DFT results

| compound | space group | functional | calculated band gap [eV] | experimental value |
|---|---|---|---|---|
| monoclinic FeIr4Rh3 | C2/m, #12 | r2SCAN | 0.00 | - |
| Ni2TiSn | Fm-3m | r2SCAN | 0.00 | band gap 0 eV (Heusler, a metal, no gap) |
| CoRhGe | P4/nmm | HSE06 | 0.00 | - |
| tetragonal Re4RhTi5 | P4/mmm, #123 | r2SCAN | 0.00 | - |
| RhPd6Pt5 | Immm | r2SCAN | 0.00 | - |
| LaMoN3 | C2/c | r2SCAN | 2.41 | - |
| BaEuAu2As2 | P-3m1 | r²SCAN+rVV10 | 0.00 | - |
| orthorhombic Br4GaNp | Imma, #74 | HSE06 | 2.98 | - |